First-principles data

Gallium-site tantalum (Ta_{Ga}) in corundum-type gallium oxide (q = +2, defect density 1×10²⁰ cm⁻³, without phonon-carrier scattering) was studied in HSE06 (partly with r²SCAN force constants) + T-matrix and Boltzmann transport (remark: the same calculation in r2SCAN missed its lab check on dopants that give free carriers), where its mean phonon-defect scattering rate τ⁻¹ at 1.5 THz from the mass perturbation V_M alone equals 0.92 ns⁻¹, its mean phonon-defect scattering rate τ⁻¹ at 2 THz from the mass perturbation V_M alone equals 4.5 ns⁻¹, its mean phonon-defect scattering rate τ⁻¹ at 3 THz from the mass perturbation V_M alone equals 99 ns⁻¹, its mean phonon-defect scattering rate τ⁻¹ at 4 THz from the mass perturbation V_M alone equals 60 ns⁻¹, its mean phonon-defect scattering rate τ⁻¹ at 6 THz from the mass perturbation V_M alone equals 42 ns⁻¹ and its mean phonon-defect scattering rate τ⁻¹ at 8 THz from the mass perturbation V_M alone equals 39 ns⁻¹. Within PBEsol (partly with r²SCAN force constants) + T-matrix and Boltzmann transport, oxygen-site phosphorus (P_{O}) in corundum (alumina) (charge state q = 0, spin S = 1/2, defect density 1×10²⁰ cm⁻³) (remark: the same calculation in r2SCAN missed its lab check; leaves out scattering by the defect's spin or reorientation) is found to have a mean phonon-defect scattering rate τ⁻¹ at 2 THz from the mass perturbation V_M alone of 0.025 ns⁻¹, a mean phonon-defect scattering rate τ⁻¹ at 3 THz from the mass perturbation V_M alone of 0.14 ns⁻¹, a mean phonon-defect scattering rate τ⁻¹ at 4 THz from the mass perturbation V_M alone of 0.49 ns⁻¹, a mean phonon-defect scattering rate τ⁻¹ at 6 THz from the mass perturbation V_M alone of 4.1 ns⁻¹, a mean phonon-defect scattering rate τ⁻¹ at 8 THz from the mass perturbation V_M alone of 14 ns⁻¹ and a mean phonon-defect scattering rate τ⁻¹ at 12 THz from the mass perturbation V_M alone of 27 ns⁻¹.